Simulation summary

formula, space group, system, theory, holes' deformation potential [eV]
monoclinic SnPbGeTe3, Cm, "temperature: 600, bands: hse06, carriers: holes, doping: 19", "strained cells' levels (r2SCAN, without spin-orbit coupling)", 3.0
chalcopyrite AgInS2, I-42d, "temperature: 600, bands: hse06, carriers: holes, doping: 19", "strained cells' levels (r2SCAN, without spin-orbit coupling)", 2.8
orthorhombic MoNbCuTe4, Pbcm, "temperature: 600, bands: hse06, carriers: holes, doping: 19", "strained cells' levels (r2SCAN, without spin-orbit coupling)", 2.7
rhombohedral SnGeSe2, R3m, "temperature: 300, bands: hse06, carriers: holes, doping: 19", "strained cells' levels (r2SCAN, without spin-orbit coupling)", 3.8
cubic CoTiLiSi, F-43m, "temperature: 900, bands: hse06, carriers: holes, doping: 19", "strained cells' levels (r2SCAN, without spin-orbit coupling)", 1.6
cubic IrSbTe, P213, "temperature: 900, bands: hse06, carriers: holes, doping: 19", "strained cells' levels (r2SCAN, without spin-orbit coupling)", 1.5
orthorhombic ZnCdSbAs, P212121, "temperature: 600, bands: hse06, carriers: holes, doping: 19", "strained cells' levels (r2SCAN, without spin-orbit coupling)", 1.7
trigonal GaGe2SbTe6, P312, -, "strained cells' levels (r2SCAN, without spin-orbit coupling)", 1.9
orthorhombic ZnAs, Pbca, "temperature: 900, bands: hse06, carriers: holes, doping: 19", "strained cells' levels (r2SCAN, without spin-orbit coupling)", 1.9
orthorhombic CuAsTeSe, Pnma, "temperature: 600, bands: hse06, carriers: holes, doping: 19", "strained cells' levels (r2SCAN, without spin-orbit coupling)", 0.8
monoclinic Cd4Sb3As, P21, "temperature: 600, bands: hse06, carriers: holes, doping: 19", "strained cells' levels (r2SCAN, without spin-orbit coupling)", 1.8
monoclinic Cd3MgSb4, Pc, "temperature: 600, bands: hse06, carriers: holes, doping: 19", "strained cells' levels (r2SCAN, without spin-orbit coupling)", 1.3